Computed values

PET-MAD-S 1.6 (machine-learned potential) gives trigonal Ge$_2$Au$_2$Te$_5$ (P-3m1) (P-3m1 ordering, 0% unlike pairs) an energy relative to the P-3m1 order with 29% unlike pairs of -0.980 meV/atom. LDA predicts that Hg2Sb2Te5 (P-3m1) (P-3m1 order with 43% unlike pairs) (remark: doubtful: it includes the strain energy of another functional's geometry) has an energy relative to the P-3m1 order with 29% unlike pairs of 21.43 meV/atom. PET-OMat-S (machine-learned potential) gives Ge2Sc2Te5 (P-3m1) (P-3m1 order with 14% unlike pairs) (remark: doubtful: it includes the strain energy of another functional's geometry) an energy relative to the P-3m1 order with 29% unlike pairs of -27.34 meV/atom. vdW-DF-C09 gives trigonal Ge$_2$V$_2$Te$_5$ (P-3m1) (P-3m1 ordering, 0% unlike pairs) (remark: doubtful: it includes the strain energy of another functional's geometry) an energy relative to the P-3m1 order with 29% unlike pairs of 35.89 meV/atom. PET-MAD-S 1.6 (machine-learned potential) predicts that trigonal Y$_2$Ge$_2$Te$_5$ (P-3m1) (P-3m1 ordering, 43% unlike pairs) (remark: doubtful: it includes the strain energy of another functional's geometry) has an energy relative to the P-3m1 order with 29% unlike pairs of 8.236 meV/atom.